DFT results

formula & symmetry & system & method & remark & result & lab value \\
\hline
Cd$_{3}$Zn$_{3}$S$_{5}$Se & Cm & (001) biaxial strain, ε$_{∥}$ = +1%, ε$_{⊥}$ = 0 & DFT-PBEsol & - & mean distance to the nearest neighbour 2.396 Å; shortest distance from Se to its first shell of neighbours 2.460 Å; longest distance from Se to its first shell of neighbours 2.608 Å & - \\
Mo4SeTe7 & P3m1 & -0.5% uniaxial strain along [1-100] & HSE06@PBE & - & calculated smallest direct gap 1.127 eV & - \\
AuScSTe & R3m & - & DFT-PBE & doubtful & density of states within about 0.2 eV of the Fermi level 0.046 states/eV per atom & - \\
CsCrP2Se7 & C2 & - & SCAN & - & largest spin moment on one atom 2.971 μB & - \\
ordered PbS$_{0.375}$Se$_{0.625}$ & Pm & biaxial ε$_{∥}$ = -1.6%, (001) plane & rev-vdW-DF2 & - & calculated smallest direct gap 0.289 eV & - \\
lead selenide & Cmcm & - & GW (G0W0@PBE) & - & calculated band gap 1.15 eV & PbSe (phase not stated): band gap = 0.27 eV (300 K, direct, at L point) \\
MgY$_{2}$Te$_{4}$ & P$\bar{6}$m2 & - & revPBE & - & hole mass (harmonic mean over directions) 0.767 m_e & - \\
TaMoS$_{4}$ & P$\bar{6}$m2 & biaxial ε$_{∥}$ = -1%, (0001) plane & PBE+D3(BJ) & - & lattice constant a 3.194 Å; lattice constant c 12.03 Å; density 6.329 g/cm³; mean distance to the nearest neighbour 2.426 Å; shortest distance from Ta to its first shell of neighbours 2.444 Å; longest distance from Ta to its first shell of neighbours 2.444 Å & - \\
SbNbC2 & - & sheet, -1.2% uniaxial strain in its plane, at right angles to a shortest lattice vector & HSE06@PBE & doubtful & ionization potential 6.12 eV & - \\
In$_{4}$O$_{4}$SSe & Pmmm & biaxial ε$_{∥}$ = +1%, (001) plane & DFT-PBE & doubtful & density of states within about 0.2 eV of the Fermi level 0.027 states/eV per atom & - \\
K2RuCl3Br3 & R3m & - & MACE-MPA-0 (machine-learned potential) & - & volume 30.5 Å³ per atom & - \\
Ta$_{2}$AlN$_{3}$ & P$\bar{6}$ & - & MACE-MPA-0 (machine-learned potential) & - & volume 10.8 Å³ per atom & - \\
CoPdNi2 & R3m & - & PET-OMat-S (machine-learned potential) & - & shear modulus (Hill average) 83.68 GPa; Young's modulus (Hill average) 217.9 GPa; elastic constant C11 320.0 GPa; elastic constant C12 132.4 GPa; elastic constant C13 102.2 GPa; elastic constant C33 335.8 GPa & - \\
RuMoN$_{2}$ & R$\bar{3}$m & at 4 gigapascals & DFT (LDA) & - & volume 9.5 Å³ per atom & - \\
Li8Se3O & Pm-3m & - & revPBE & - & calculated smallest direct gap 2.543 eV & - \\
CoPtNi$_{6}$Si$_{8}$ & Pm & - & vdW-DF-cx & - & density of states within about 0.4 eV of the Fermi level 0.278 states/eV per atom & - \\
TiPtS2Se2 & P-3m1 & - & rev-vdW-DF2 & - & volume 20.5 Å³ per atom & - \\
PdAuSn$_{8}$ & C222 & biaxial ε$_{∥}$ = -0.8%, (010) plane & rSCAN & - & calculated band gap 0.00 eV & - \\
Ti$_{6}$NiZn & Pm$\bar{3}$ & - & LAK & - & density of states within about 0.2 eV of the Fermi level 1.121 states/eV per atom & - \\
Zn$_{6}$SeS$_{2}$Te$_{3}$ & P31m & biaxial ε$_{∥}$ = -0.8%, (0001) plane & Stillinger-Weber (force field) & - & lowest optical phonon at the zone centre (negative if imaginary) 80.93 cm⁻¹ & - \\
TiSe2 & - & sheet, on the lattice of SnSe2 & DFT-HSE06 & - & ionization potential 6.10 eV & - \\
ScGaAl2O6 & R3 & +1.2% biaxial strain in the (10-10) plane & DFT (LDA) & - & volume 9.5 Å³ per atom & - \\
ZrNiGe2 & Pmn21 & - & DFT-PBE & - & lattice constant a 3.948 Å; lattice constant b 6.094 Å; lattice constant c 5.508 Å; density 7.398 g/cm³; mean distance to the nearest neighbour 2.507 Å; shortest distance from Ni to its first shell of neighbours 2.432 Å & - \\
silver zinc tin sulfide & I$\bar{4}$2m & - & r2SCAN+D3(BJ)-ATM & - & volume 22.6 Å³ per atom & - \\